Rb₂NpO₃ [Cmc2₁, No. 36] by r2SCAN meta-GGA -> Np local moment 2.30 Bohr magnetons
ZnSiN2 [I-42d] by r2SCAN meta-GGA -> per-atom electron population of the occupied Zn(3d) states 10, centroid of the occupied Zn 3d PDOS (E_VBM = 0) -5.10 eV, per-atom electron population of the occupied Si(3p) states 1.1, centroid of the occupied Si 3p PDOS (E_VBM = 0) -4.77 eV, per-atom electron population of the occupied N(2p) states 4.7, centroid of the occupied N 2p PDOS (E_VBM = 0) -3.15 eV
Pd3InP [P1] by r2SCAN meta-GGA -> ρλ along the worst axis 35.1 ×10⁻¹⁶ Ω m²
Ca2Pt3Al9 [C2/c] by r2SCAN meta-GGA -> ω_p 3.08 eV, rms Fermi velocity ⟨v_F²⟩^(1/2) 6.28 ×10⁵ m/s, ρ·λ 34.6 ×10⁻¹⁶ Ω m², lowest plasma frequency ω_p 1.96 eV, largest principal plasma frequency 3.51 eV, resistivity scaling figure of merit ρλ for the best axis 26.7 ×10⁻¹⁶ Ω m²